DFT results

Q: What does r²SCAN+rVV10 give for CdBiCl (Cm)?
A: The electron effective mass along b is 0.16 mₑ, the me* at 13° from the (100) plane normal is 0.21 mₑ and the electron mass 13° off the c-axis is 0.35 mₑ.

Q: What does r²SCAN+U give for mangangordonite (MnAl₂(PO₄)₂(OH)₂·8H₂O)?
A: The elastic constant C45 is -0.5 GPa, the elastic constant C46 is 1.2 GPa and the elastic constant C56 is 0.6 GPa.